(11-20)-oriented Cd3Zn2SSe4 surface (space group R3m, No. 160), 8.3-Å-thick slab; optPBE-vdW; IP 5.92 eV
(1 0 0)-oriented Na2CdTiO4 surface (space group I-4, No. 82), 7.6-Å-thick slab; LDA; IP 6.01 eV
(11-20)-oriented PdNiF6 surface (space group R-3, No. 148), 12.3-Å-thick slab; r2SCAN+rVV10; IP 8.54 eV
Hf3S4SeTe (space group Cm), sheet, 1 layer; HSE12s; IP 5.56 eV
(0 0 1)-oriented CsAuSe2S surface (space group C2/c, No. 15), 3.5-Å-thick slab; r2SCAN+D3(BJ)+SOC; IP 4.93 eV
InAl2NAs2, slab model of the (11-20) surface, ≈8-Å-thick layer, indices in the ordered crystal's lattice basis; LDA; IP 5.41 eV
(1 0 0)-oriented Mg2AgGaSe4 surface (space group I-42m, No. 121), 8.9-Å-thick slab; HSE06; IP 6.45 eV
alpha-TiCl3 (space group R-3), sheet, 1 layer; r2SCAN+D3(BJ); IP 5.67 eV
(1 0 0)-oriented AgCuAl2Se4 surface (space group I-42m, No. 121), 11.2-Å-thick slab; PBEsol; IP 5.52 eV
Hf2Zr3S7Se3, substitutional Ti on the Hf site (next to 2 S and 4 Se) in a sheet, 1 in every 4 substituted; r2SCAN; IP 6.27 eV
Hf2Pt2S3Se5, substitutional As on the S site (site 1 of 3) in a sheet, 1 in every 9 substituted; r2SCAN+D3(BJ)-ATM; IP 5.88 eV
(1 0 0)-oriented BaAgSeF surface (space group P4/nmm, No. 129), 6.5-Å-thick slab; PBEsol; IP 3.52 eV